Computed values

We ran PET-MAD-S 1.6 (machine-learned potential) on ordered In0.75Ga0.25N (space group C2/m) ((001) plane strained biaxially by +1.6%, remaining dimensions unchanged) and found that its elastic strain energy is 8.397 meV atom⁻¹ and its mean biaxial stress (tension positive) is 6.780 GPa.